Calculated properties

Calculations on BaMgAg2V2O8 (P-3, no. 147) (+2.25% strain along the [1-100] axis, no transverse cell relaxation) with PBEsol (remark: without LO-TO splitting) yield a maximum zone-center phonon frequency (no LO-TO splitting) of 864 1/cm.
With r²SCAN, we obtain for Mg2Zn3Se4Te (R3m) (-3.6% uniaxial strain along [1-100], other dimensions held) (remark: without LO-TO splitting) a maximum zone-center phonon frequency (no LO-TO splitting) of 354 1/cm.
With rMS-RPBEl, we obtain for TaPtNi2 (I4/mmm, no. 139) a formation energy per atom of -0.5 eV per atom.
Calculations on ScPtPdZn (I-4m2) with PBEsol yield an elastic constant C13 of 142.2 GPa, an elastic constant C33 of 213.0 GPa, an elastic constant C44 of 80.40 GPa, a Drude plasma energy ħω_p averaged over directions of 5.055 eV, an ab-plane unscreened plasma frequency of 3.373 eV and a Drude plasma energy ħω_p along the c axis of 7.342 eV.
Calculations on MgFe2SiP (I4mm, no. 107) with vdW-DF2 yield an average volume per atom of 14 Å³/atom.
With PBEsol, we obtain for CsK2Br3 (I4/mmm, no. 139) a S-wave velocity of the polycrystalline material of 1.462 km s⁻¹ and a Debye temperature ΘD from the average sound velocity of 142.4 K.
Calculations on CsRb3Cu2O4 (Amm2) with PBEsol yield a calculated band gap Eg of 0.0 eV.
With r²SCAN, we obtain for Ga2AlAs3 (P31m, no. 157) a CBM effective mass of 0.09 m_e.
Calculations on CuGaSe2 (P3m1, no. 156) with MS2 yield a formation energy per atom of -0.3 eV per atom. When CuGaSe2 (I-42d) is measured, the formation enthalpy is -316.6 kJ/mol.
Calculations on Cu3AlGa2O6 (C2/m) with PBEsol yield a density of 5.933 g/cm³, a ⟨dNN⟩ of 1.874 Å, a unit-cell edge length a of 5.077 Å, a cell length b of 8.794 Å, a unit-cell parameter c of 5.927 Å and a β (conventional cell) of 106.6 deg.
Calculations on InAlGa2As4 (Cm, no. 8) with HSE06 yield a mean Al–neighbor distance (4 nearest neighbors) of 2.479 Å and a mean Ga–neighbor distance (4 nearest neighbors) of 2.473 Å.
With r²SCAN, we obtain for Ti4Ni4In2SbAs (I-4) (remark: without LO-TO splitting) a maximum zone-center phonon frequency (no LO-TO splitting) of 287 1/cm.